## MnTe$_4$Zn$_3$ (R3m, no. 160)
r2SCAN results
volume: 29.2 Å³/atom

## B$_3$Na$_3$O$_{16}$Si$_5$ (P6$_3$, no. 173)
r2SCAN results
volume: 10.9 Å³/atom

## Br$_5$RbSn$_2$ (I4/mcm, no. 140)
r2SCAN+rVV10 results
volume: 31.9 Å³/atom

## Br$_4$CuMn (I$\bar{4}$, no. 82)
r2SCAN+U+rVV10 results
computed least direct gap: 0.70 eV

## Ag$_2$BaP$_4$ (Fddd, no. 70)
r2SCAN results
bulk modulus: 40 GPa

## EuSe$_2$Sr (R$\bar{3}$m, no. 166)
r2SCAN+U, with Eu²⁺ and U = 5 eV results
position of the lowest empty 4f level by r2SCAN+U: 10.7 eV
position of the highest filled 4f level by r2SCAN+U: 0.4 eV

## ScCo4P2 (P42/mnm)
PBEsol results
volume: 11.5 Å³/atom

## Ba2MnReO6 (Fm-3m)
r2SCAN+U results
volume: 13.7 Å³/atom

## FeH$_4$Ti (R$\bar{3}$m, no. 166)
r2SCAN results
energy of formation: -0.17 eV/atom

## Fe$_3$O$_8$V$_2$ (C2/m, no. 12)
r2SCAN results
gain of a non-collinear order over the lowest collinear one: 0.0 meV per magnetic atom
gain of a non-collinear order with the crystal held: 0.0 meV per magnetic atom
gain of a non-coplanar order over the lowest flat or collinear one: 0.0 meV per magnetic atom
gain of the lowest order found, collinear or not, over the try's own: 0.0 meV per magnetic atom
net moment per magnetic atom with spins free to turn: 4.00 μB
magnetisation with spins free to turn: 0.99 T

## phosphorus pentasulfide (P$\bar{1}$, no. 2)
r2SCAN+D4 results
volume: 25.4 Å³/atom

## Ti3MnRh2Si3 (Amm2)
r2SCAN results
density: 6.38 g/cm³
energy above competing phases: 17 meV/atom
cohesive energy: 5.57 eV/atom
states at Fermi level: 0.76 per eV per atom

## BCo$_2$Mn (Pnma, no. 62)
r2SCAN results
volume: 9.8 Å³/atom

## CrN$_2$V (Pmm2, no. 25)
r2SCAN+rVV10 results
density: 6.15 g/cm³
energy above competing phases: 87 meV/atom
cohesive energy: 5.67 eV/atom
states at Fermi level: 0.50 per eV per atom

## cubic Laves phase YCo2 (Fd-3m)
r2SCAN results
density: 7.44 g/cm³
cohesive energy: 4.61 eV/atom
states at Fermi level: 1.05 per eV per atom

## Ac$_2$CsCuSe$_4$ (I$\bar{4}$2d, no. 122)
r2SCAN+rVV10 results
computed least direct gap: 2.31 eV